compound, case, theory, result
Na + Ti system (two neutral atoms in free space), energetically lowest electronic state obtained, scalar-relativistic r²SCAN, highest occupied orbital energy (0.4 Å apart) -4.21 eV; highest occupied orbital energy (0.45 Å apart) -4.62 eV; highest occupied orbital energy (0.5 Å apart) -3.74 eV; highest occupied orbital energy (0.6 Å apart) -2.83 eV; highest occupied orbital energy (0.7 Å apart) -4.30 eV; highest occupied orbital energy (0.8 Å apart) -4.23 eV
an isolated pair of neutral Li and C atoms, lowest electronic state found, scalar-relativistic r²SCAN, highest occupied orbital energy (0.25 Å apart) -8.83 eV; highest occupied orbital energy (0.3 Å apart) -8.70 eV; highest occupied orbital energy (0.35 Å apart) -8.57 eV; highest occupied orbital energy (0.4 Å apart) -8.40 eV; highest occupied orbital energy (0.45 Å apart) -8.19 eV; highest occupied orbital energy (0.5 Å apart) -7.96 eV
Ga + Mo system (two neutral atoms in free space), energetically lowest electronic state obtained, scalar-relativistic r²SCAN, highest occupied orbital energy (0.7 Å apart) -4.21 eV; highest occupied orbital energy (0.8 Å apart) -4.28 eV; highest occupied orbital energy (0.9 Å apart) -4.69 eV; highest occupied orbital energy (1 Å apart) -4.80 eV; highest occupied orbital energy (1.1 Å apart) -4.25 eV; highest occupied orbital energy (1.2 Å apart) -3.77 eV
an isolated pair of neutral Kr and Bi atoms, lowest electronic state found, scalar-relativistic r²SCAN, highest occupied orbital energy (0.35 Å apart) -4.47 eV; highest occupied orbital energy (0.4 Å apart) -3.15 eV; highest occupied orbital energy (0.45 Å apart) -2.58 eV; highest occupied orbital energy (0.5 Å apart) -3.36 eV; highest occupied orbital energy (0.6 Å apart) -3.07 eV; highest occupied orbital energy (0.7 Å apart) -3.01 eV